Computed values

According to r²SCAN, Sb incorporated on the Zn sublattice (SbZn) in zincite (ZnO) (q = +3) (remark: such values missed their lab check, which had only other elements) has an initial-state Zn 2p BE shift vs. the perfect crystal (avg. of 3 atoms, 3.1 Å from defect center) of 1.75 eV, an initial-state Zn 2p BE shift vs. the perfect crystal (avg. of 6 atoms, 3.4 Å from defect center) of 1.32 eV, an initial-state shift in Zn 2p core-electron binding energy (ΔCEBE) from its perfect-crystal value, for a single atom 3.5 Å from the defect center of 1.32 eV and an initial-state shift in Zn 2p core-electron binding energy (ΔCEBE) from its perfect-crystal value, for a single atom 5.4 Å from the defect center of 1.82 eV.
According to r²SCAN, Au incorporated on the Ga sublattice (AuGa) in ZnGaInO₄ (P2/m) (0 charge state, Ga and Zn arranged in ordered rows) (remark: such values missed their lab check, which had only other elements) has a zinc 2p initial-state chemical shift in binding energy, referenced to the perfect lattice and averaged over the 2 atoms in the lower-valued of 2 distinct sets lying 3.1 Å from the centre of the defect of 0.05 eV, a Zn 2p BE(defective) − BE(pristine), initial state only, 2-atom mean for the higher-valued of 2 kinds of site at 3.1 Å from the defect centre of 0.12 eV, an initial-state shift in Ga 2p core-electron binding energy (ΔCEBE) from its perfect-crystal value, for a single atom 3.2 Å from the defect center of -0.04 eV, an initial-state Ga 2p BE shift vs. the perfect crystal (avg. of 2 atoms, 3.5 Å from defect center) of -0.08 eV, an initial-state In 3d BE shift vs. the perfect crystal (avg. of 2 atoms, 3.6 Å from defect center) of 0.04 eV and an initial-state shift in Zn 2p core-electron binding energy (ΔCEBE) from its perfect-crystal value, for a single atom 3.7 Å from the defect center of -0.22 eV.